Q: What does r2SCAN give for the Sr-Au-Al compound SrAu$_{2}$Al$_{2}$ (I4/mmm)?
A: The unit cell dimension a is 4.348 Å, the lattice parameter c is 11.37 Å, the calculated density is 8.273 g/cm^3, the mean nearest-neighbour distance is 2.747 Å and the separation of the closest pair of atoms is 2.584 Å.

Q: What does r2SCAN give for a Lu substitutional on Sr in antiperovskite Sr$_{3}$SnO (Pm$\bar{3}$m) (dopant: Lu, 8.33%)?
A: The unit cell dimension a is 5.104 Å, the doped-site bond distance d$_{avg}$, averaged over the 2 nearest neighbours is 2.248 Å and the relative change in volume per atom is -2.456 %.

Task: estimate the r2SCAN result for a Sb substitutional on Sc in scandium telluride (ScTe) (P6$_{3}$/mmc) (1-in-16 replacement).
Answer: unit cell dimension a 4.170 Å, lattice parameter c 13.85 Å, doped-site bond distance d$_{avg}$, averaged over the 6 nearest neighbours 3.081 Å and relative change in volume per atom 2.684 %

Q: What does r2SCAN give for a Sb substitutional on Bi in Ba-Pd-Bi compound BaPd$_{4}$Bi$_{2}$ (P4$_{2}$/mnm) (1-in-8 replacement)?
A: The unit cell dimension a is 8.635 Å, the lattice parameter c is 4.176 Å, the doped-site bond distance d$_{avg}$, averaged over the 6 nearest neighbours is 2.723 Å and the relative change in volume per atom is -0.756 %.